{"formula": "β-Si3N4(0001) with 6.0 × 10¹⁴ cm⁻² OH and 6.0 × 10¹⁴ cm⁻² NH", "case": "butanal adsorbed, surface cell area 1.50 nm², p = 10 Pa", "xc": "transition-state theory on HSE06-D3(BJ)//r²SCAN+rVV10", "remark": "not checked against measurements; the slab has a lower form", "common logarithm of the fraction of sites occupied by the intact molecule at equilibrium at 250 °C, disregarding reactions": -6.2}
{"formula": "amorphous Al2O3 surface with an OH density of 7.2 nm⁻²", "case": "(tert-butyl)phosphine adsorbed, surface cell area 1.11 nm², p = 10 Pa", "xc": "transition-state theory on optB88-vdW//r²SCAN+rVV10", "remark": "not checked against measurements; one patch of a glass that a learned potential made; the slab has a lower form", "common logarithm of the fraction of sites occupied by the intact molecule at equilibrium at 250 °C, disregarding reactions": -4.1}
{"formula": "amorphous HfO2 surface with an OH density of 6.7 nm⁻²", "case": "tetrakis(tert-butoxo)hafnium adsorbed on a full inhibitor layer of aniline (bound by aniline + OH* → C6H6N* + H2O; 4.2 per nm²), less one molecule per cell,, surface cell area 1.19 nm², p = 10 Pa", "xc": "transition-state theory on r²SCAN+rVV10", "remark": "not checked against measurements; crowded by its periodic images; one patch of a glass that a learned potential made; with estimated vibrations", "common logarithm of the fraction of sites occupied by the intact molecule at equilibrium at 250 °C, disregarding reactions": -6.8}
{"formula": "methylated a-SiO2 representing SiOCH, with surface densities of 2.8 nm⁻² for Si-CH3 and 1.4 nm⁻² for OH", "case": "TiBr4 adsorbed, surface cell area 1.45 nm², p = 10 Pa", "xc": "transition-state theory on HSE06-D3(BJ)//r²SCAN+rVV10", "remark": "not checked against measurements; one patch of a glass that a learned potential made; the slab may have a lower form", "common logarithm of the fraction of sites occupied by the intact molecule at equilibrium at 250 °C, disregarding reactions": -7.1}
{"formula": "bare (110) face of tungsten", "case": "(tert-butylimido)tris(dimethylamido)tantalum adsorbed on a full inhibitor layer of (dimethylamino)trimethylsilane (bound by SiMe3(NMe2) → SiC5H14N* + ½ H2; 2.0 per nm²), less one molecule per cell,, surface cell area 1.48 nm², p = 10 Pa", "xc": "transition-state theory on rev-vdW-DF2//r²SCAN+rVV10", "remark": "not checked against measurements; with estimated vibrations", "common logarithm of the fraction of sites occupied by the intact molecule at equilibrium at 250 °C, disregarding reactions": -3.2}
{"formula": "bare (0001) face of ruthenium", "case": "HfCl4 adsorbed on a full inhibitor layer of methanethiol (bound by MeSH → CH3S* + ½ H2; 6.3 per nm²), surface cell area 1.57 nm², p = 10 Pa", "xc": "transition-state theory on rev-vdW-DF2//r²SCAN+rVV10", "remark": "not checked against measurements; the inhibitors move aside, over an unknown barrier; with estimated vibrations", "common logarithm of the fraction of sites occupied by the intact molecule at equilibrium at 250 °C, disregarding reactions": -6.9}
{"formula": "clean TiN(100) surface", "case": "H2O adsorbed on a full inhibitor layer of pyridine (bound by pyridine → C5H4N* + ½ H2; 4.5 per nm²), surface cell area 1.78 nm², p = 10 Pa", "xc": "transition-state theory on r²SCAN+rVV10", "remark": "this method missed its lab check on layers' densities and losses", "common logarithm of the fraction of sites occupied by the intact molecule at equilibrium at 250 °C, disregarding reactions": -3.1}
{"formula": "bare NiSi(010), in the setting Pnma, whose b is the shortest axis", "case": "HfCl4 adsorbed on a full inhibitor layer of butanethiol (bound by BuSH → C4H9S* + H*; 4.4 per nm²), 1.13 nm² cell, gas at 10 Pa", "xc": "transition-state theory on optB88-vdW//r²SCAN+rVV10", "remark": "not checked against measurements; the slab has a lower form; with estimated vibrations", "common logarithm of the fraction of sites occupied by the intact molecule at equilibrium at 250 °C, disregarding reactions": -5.7}
{"formula": "bare (111) face of copper", "case": "bis(cyclopentadienyl)cobalt adsorbed, surface cell area 0.88 nm², p = 10 Pa", "xc": "transition-state theory on rev-vdW-DF2//r²SCAN+rVV10", "remark": "this method missed its lab check on desorption", "common logarithm of the fraction of sites occupied by the intact molecule at equilibrium at 250 °C, disregarding reactions": -3.6}
{"formula": "Mo(110), with half a layer of O in threefold hollows (2×1)", "case": "tetrakis(dimethylamido)hafnium adsorbed, 1.12 nm² cell, gas at 10 Pa", "xc": "transition-state theory on optB88-vdW//r²SCAN+rVV10", "remark": "not checked against measurements; the adsorbed molecule has a nearly broken bond", "common logarithm of the fraction of sites occupied by the intact molecule at equilibrium at 250 °C, disregarding reactions": 0.0}